| crystal | space group | system | functional | remark | result | observed |
|---|---|---|---|---|---|---|
| LiSc4Ru2 | R-3m | - | PBEsol | without LO-TO splitting | highest zone-center phonon frequency 403 cm⁻¹ | - |
| P | Pm-3m | at 10 GPa | r²SCAN+D3(BJ) | - | lattice constant a 2.363 Å; density 3.896 g/cm³; mean distance to the nearest neighbour 2.363 Å; shortest distance from P to its first shell of neighbours 2.363 Å; longest distance from P to its first shell of neighbours 2.363 Å; change in volume -6.445 % | P (white (cubic), I-43m) at ambient pressure: density = 1.82 g/cm³ |
| NpCuPO | P4/nmm | +0.8% uniaxial strain along [001] | r2SCAN | - | net magnetic moment 0.8 μB per atom | - |
| Y3Ru2Zn4 | C2/m | - | HSE06 | - | volume 20 Å³ per atom | - |
| Sr4SSe3 | Cmmm | on the lattice of Ba4SSe3 | r2SCAN | - | shear modulus (Hill average) 19.72 GPa; Young's modulus (Hill average) 44.72 GPa; Poisson's ratio (Hill average) 0.134; longitudinal speed of sound in a polycrystal 3.603 km/s; transverse speed of sound in a polycrystal 2.342 km/s | - |
| SnSTe | Pm | Pm order with 63% unlike pairs | OFR2 | doubtful: it includes the strain energy of another functional's geometry | energy relative to the Aem2 order -54.41 meV/atom | - |
| BaMgAg2Au3 | C2 | - | r²SCAN+SOC | - | formation energy -0.4 eV per atom | - |
| Ir2PtGa3 | P4/mmm | - | PBEsol | - | density 15.41 g/cm³; mean distance to the nearest neighbour 2.635 Å; lattice constant a 3.113 Å; lattice constant c 8.770 Å; mean distance from the Ir site to its 8 nearest neighbours 2.637 Å | - |